Calculated properties

Compound & Space group & Theory & Result \\
\hline
CaCu₂Ge₂ & I4/mmm & phonons alone in r2SCAN, at 300 K & electron MFP at room temperature from r²SCAN 12.9 nm \\
NaTaWB₆ & P6̄m2 & r²SCAN & average volume per atom 9 Å^3/atom \\
CaPdP & P6̄m2 & GGA-PBEsol & formation enthalpy -1.1 eV atom⁻¹ \\
SnBrCl & Pnma & HSE & calculated band gap Eg 3.4 eV \\
PtAlSi & Pnma & r²SCAN & calculated band gap Eg 0.0 eV \\
Ba₃Co(CN)₃ & P6₃/m & r²SCAN & average volume per atom 21 Å^3/atom \\
NaIr₂As₂ & I4/mmm & r2SCAN+rVV10 & energy relative to competing phases 35 meV per atom; density of states at the Fermi level 0.26 per eV per atom \\
Li₂HfCl₆ & P3̄1m & r2SCAN+rVV10 & average volume per atom 22 Å^3/atom \\
Ag₂SbTe₃ & P3̄m1 & r2SCAN+rVV10 & volume-normalized absorption cross-section of a small spherical particle in water, averaged over λ = 700–1350 nm 4.5 μm² per μm³; volume-normalized absorption cross-section of a small spherical particle in water, averaged over λ = 400–700 nm 9.2 μm² per μm³ \\
CaPb & P4/mmm & r2SCAN+rVV10 & average volume per atom 29 Å^3/atom \\
Rb2TlInBr6 & Fm-3m & r2SCAN+rVV10 & ρ 4.29 g/cm3; energy relative to competing phases 65 meV per atom; E_coh per atom 2.92 eV atom⁻¹ \\
ZrSi2 & Cmcm & phonons alone in r2SCAN, at 300 K & electronic mean free path ℓ at room temperature 15.0 nm \\